## CH2CH2I* on I-precovered Mo(110), 5.3 I nm⁻², A = 1.12 nm²
rev-vdW-DF2 results
remark: the layer rearranges into a higher form than its reference, and a lower one may exist
net Bader charge on the adsorbate: -0.51 e
work function change on adsorption: 0.44 eV
highest harmonic wavenumber of the adsorbate: 3084 cm-1